## melt-quenched amorphous SiO2-P2O5-Y2O3 (molar ratio 83:10.5:6.4)
r2SCAN+rVV10 results
remark: a learned potential made the glass
harmonic heat capacity (100 K): 0.256 J/(g K)
harmonic heat capacity (150 K): 0.392 J/(g K)
harmonic heat capacity (200 K): 0.505 J/(g K)
harmonic heat capacity (250 K): 0.599 J/(g K)
harmonic heat capacity (300 K): 0.677 J/(g K)
harmonic heat capacity (400 K): 0.797 J/(g K)

## melt-quenched amorphous Al0.57Si0.43O0.7N0.67
r2SCAN+rVV10 results
remark: a learned potential made the glass
harmonic heat capacity (500 K): 0.987 J/(g K)
harmonic heat capacity (600 K): 1.05 J/(g K)

## a-B20Co10Fe70
r²SCAN results
remark: a learned potential made the glass
harmonic heat capacity (500 K): 0.499 J/(g K)
harmonic heat capacity (600 K): 0.508 J/(g K)

## melt-quenched amorphous As47Te44Ge9
r2SCAN+rVV10 results
remark: a learned potential made the glass
harmonic heat capacity (500 K): 0.251 J/(g K)
harmonic heat capacity (600 K): 0.252 J/(g K)

## amorphous Hf57Sc43 oxide
r2SCAN+rVV10 results
remark: a learned potential made the glass
harmonic heat capacity (500 K): 0.416 J/(g K)
harmonic heat capacity (600 K): 0.430 J/(g K)

## melt-quenched amorphous Si0.43N0.29H0.28 (ρ = 2.331 g/cm³)
r2SCAN+rVV10 results
remark: a learned potential made the glass
harmonic heat capacity (500 K): 1.10 J/(g K)
harmonic heat capacity (600 K): 1.18 J/(g K)

## melt-quenched amorphous Te62Se22Si9Ge7
r2SCAN+rVV10 results
remark: a learned potential made the glass
harmonic heat capacity (500 K): 0.235 J/(g K)
harmonic heat capacity (600 K): 0.237 J/(g K)

## melt-quenched amorphous Te49Ge29As22
r2SCAN+rVV10 results
remark: a learned potential made the glass
harmonic heat capacity (500 K): 0.246 J/(g K)
harmonic heat capacity (600 K): 0.247 J/(g K)

## melt-quenched amorphous Al2O3-MgO-P2O5-SiO2 (molar ratio 48.8:27.2:11.2:12.8)
r2SCAN+rVV10 results
remark: a learned potential made the glass
harmonic heat capacity (100 K): 0.247 J/(g K)
harmonic heat capacity (150 K): 0.417 J/(g K)
harmonic heat capacity (200 K): 0.564 J/(g K)
harmonic heat capacity (250 K): 0.685 J/(g K)
harmonic heat capacity (300 K): 0.782 J/(g K)
harmonic heat capacity (400 K): 0.919 J/(g K)

## amorphous Ta80Al12Nb8 oxide
r2SCAN+rVV10 results
remark: a learned potential made the glass
harmonic heat capacity (100 K): 0.134 J/(g K)
harmonic heat capacity (150 K): 0.198 J/(g K)
harmonic heat capacity (200 K): 0.249 J/(g K)
harmonic heat capacity (250 K): 0.287 J/(g K)
harmonic heat capacity (300 K): 0.317 J/(g K)
harmonic heat capacity (400 K): 0.356 J/(g K)

## melt-quenched amorphous TiO2-Nb2O5 (molar ratio 75.8:24.2)
r2SCAN+rVV10 results
remark: a learned potential made the glass
harmonic heat capacity (500 K): 0.696 J/(g K)
harmonic heat capacity (600 K): 0.723 J/(g K)

## amorphous P11Se89
r2SCAN+rVV10 results
remark: a learned potential made the glass
harmonic heat capacity (500 K): 0.331 J/(g K)
harmonic heat capacity (600 K): 0.333 J/(g K)

## melt-quenched amorphous Si0.65La0.35O0.86N0.65
r2SCAN+rVV10 results
remark: a learned potential made the glass
harmonic heat capacity (500 K): 0.576 J/(g K)
harmonic heat capacity (600 K): 0.607 J/(g K)

## amorphous Hf48Ti22La20Ba10 oxide
r2SCAN+rVV10 results
remark: a learned potential made the glass
harmonic heat capacity (100 K): 0.146 J/(g K)
harmonic heat capacity (150 K): 0.211 J/(g K)
harmonic heat capacity (200 K): 0.262 J/(g K)
harmonic heat capacity (250 K): 0.299 J/(g K)
harmonic heat capacity (300 K): 0.325 J/(g K)
harmonic heat capacity (400 K): 0.359 J/(g K)

## amorphous Si72Ca17Y11 oxynitride with 59% N
r2SCAN+rVV10 results
remark: a learned potential made the glass
harmonic heat capacity (100 K): 0.215 J/(g K)
harmonic heat capacity (150 K): 0.350 J/(g K)
harmonic heat capacity (200 K): 0.465 J/(g K)
harmonic heat capacity (250 K): 0.562 J/(g K)
harmonic heat capacity (300 K): 0.641 J/(g K)
harmonic heat capacity (400 K): 0.757 J/(g K)

## melt-quenched amorphous Si0.88Zr0.12O0.88N0.75
r2SCAN+rVV10 results
remark: a learned potential made the glass
harmonic heat capacity (100 K): 0.193 J/(g K)
harmonic heat capacity (150 K): 0.330 J/(g K)
harmonic heat capacity (200 K): 0.451 J/(g K)
harmonic heat capacity (250 K): 0.555 J/(g K)
harmonic heat capacity (300 K): 0.642 J/(g K)
harmonic heat capacity (400 K): 0.772 J/(g K)